The (010) surface plane of Cu2MnZn6 in C2/m (5.7 Å thick film) was studied in PBEsol+DMFT (remark: not the ground state), where its largest lasting moment of a d shell in the paramagnet equals 3.557 μB and its largest instantaneous moment of a d shell equals 3.656 μB.

Within AM05, a neutral Sc interstitial in Sc3InO2 in Pmmn (24-atom cell) is found to have a density of states within about 0.4 eV of the Fermi level of 0.610 states/eV per atom.

The (010) surface plane of As2Ga2InSb in Cm (8.4 Å thick film) was studied in HSE06 hybrid DFT, where its ionization energy equals 5.23 eV.

The (101) surface plane of Ir2Ti3W in P4/mmm (8.8 Å thick film) was studied in rev-vdW-DF2, where its work function equals 4.27 eV.

Within r2SCAN meta-GGA, silicon-site indium (InSi) in CsFO7P2Si in P21 (site fraction 1/4) is found to have a net spin moment of the cell of 1 μB and a largest spin moment on one atom of 0.138 μB.

Within DFT (PBEsol), the (110) surface of CrGeO4 in I41md (8.8 Å film) is found to have a work function of 6.47 eV.

Within HSE06 hybrid DFT, GaGe2Na5 in P21/m is found to have a calculated widest gap near the Fermi level of 0.350 eV and a calculated gap between filled and empty levels of 0.350 eV.

Mg3Sr4 in I4/mmm was studied in SevenNet-0 (machine-learned potential), where its volume equals 40.3 Å³/atom.

Within r2SCAN meta-GGA, the (10-10) surface plane of GaNi2Y in R-3m (11.8 Å thick film) is found to have a work function of 3.67 eV.

The (11-20) surface plane of Ag2Al7 in P-31m (7.6 Å thick film) was studied in DFT (PBEsol), where its surface energy equals 1.03 J/m2.

Within DFT (PBEsol), the (010) surface plane of Al3CoTi4 in Cm (7.5 Å thick film) is found to have a density of states within about 0.2 eV of the Fermi level of 1.086 states/eV per atom.

Within HSE12, the (010) surface of CaPtSi in Pnma (8.7 Å film) is found to have a work function of 3.50 eV.